Simulation summary

Within DFT-r2SCAN, NdScSi [I4/mmm] is found to have a total magnetization excluding 4f moments of 0.99 μB per formula unit, a magnetisation excluding the 4f contribution of 0.16 T and a degree of spin polarisation at the Fermi energy in per cent (4f moments omitted) of 44. Nd₂Co₅B₂ [Cmcm] was studied in DFT-r2SCAN, where its total magnetization excluding 4f moments equals 1.58 μB per formula unit, its magnetisation excluding the 4f contribution equals 0.16 T and its degree of spin polarisation at the Fermi energy in per cent (4f moments omitted) equals -5. Within DFT-r2SCAN, Pr2Tl [Pmmn] is found to have a total magnetization excluding 4f moments of 0.97 μB per formula unit, a magnetisation excluding the 4f contribution of 0.12 T and a degree of spin polarisation at the Fermi energy in per cent (4f moments omitted) of 28. Within DFT-r2SCAN, K₃HoOs₂O₉ [P-3m1] is found to have a total magnetization excluding 4f moments of 0.00 μB per formula unit. Within r²SCAN+U, rhombohedral PrMn₇O₁₂ (remark: 4f levels left out) is found to have a total magnetization excluding 4f moments of 28.00 μB per formula unit, a magnetisation excluding the 4f contribution of 1.56 T and a degree of spin polarisation at the Fermi energy in per cent (4f moments omitted) of 100. Within DFT-r2SCAN, Tm₂CuB₄O₁₀ [P2₁/c] is found to have a total magnetization excluding 4f moments of 1 μB per formula unit and a magnetisation excluding the 4f contribution of 0.078 T. Within DFT-r2SCAN, NdCr₂Si₂ [I4/mmm] is found to have a total magnetization excluding 4f moments of 0.00 μB per formula unit. Within DFT-r2SCAN, Er₃Pt [Pnma] is found to have a total magnetization excluding 4f moments of 0.42 μB per formula unit, a magnetisation excluding the 4f contribution of 0.047 T and a degree of spin polarisation at the Fermi energy in per cent (4f moments omitted) of 17. Ho6MnBi2 [P-62m] was studied in r²SCAN+rVV10, where its total magnetization excluding 4f moments equals 1.1 μB per formula unit, its magnetisation excluding the 4f contribution equals 0.051 T and its degree of spin polarisation at the Fermi energy in per cent (4f moments omitted) equals -5. Within DFT-r2SCAN, TmCr₄Al₈ [I4/mmm] is found to have a total magnetization excluding 4f moments of 0.00 μB per formula unit. Within r²SCAN+rVV10, Tl₂Dy₂NpS₆ [C2/m] is found to have a total magnetization excluding 4f moments of 0.00 μB per formula unit. Within DFT-r2SCAN, orthorhombic Ba₂SmCu₃O₇ is found to have a total magnetization excluding 4f moments of 0.00 μB per formula unit. PrCrTeO₆ [P-31c] was studied in r²SCAN+U, where its total magnetization excluding 4f moments equals 0.00 μB per formula unit. ErNiO₃ perovskite [P2₁/c] was studied in r²SCAN+U, where its total magnetization excluding 4f moments equals 1 μB per formula unit and its magnetisation excluding the 4f contribution equals 0.22 T. Tb₂Co₂I [P6₃/mmc] was studied in DFT-r2SCAN, where its total magnetization excluding 4f moments equals 2.75 μB per formula unit, its magnetisation excluding the 4f contribution equals 0.27 T and its degree of spin polarisation at the Fermi energy in per cent (4f moments omitted) equals 17. TmFeO3 [P63cm] was studied in r²SCAN+U, where its total magnetization excluding 4f moments equals 0.00 μB per formula unit.